Calculated properties

DFT-HSE06 gives Zr incorporated on the Nb sublattice (14-fold site) in Nb$_{4}$W$_{2}$Mo$_{3}$ in P-3m1, trigonal (1 out of 16) (remark: doubtful: the average over energy may be far from the value at the Fermi level itself, and can even change the other way) a density of states within about 0.4 eV of the Fermi energy of 0.518 states/eV per atom.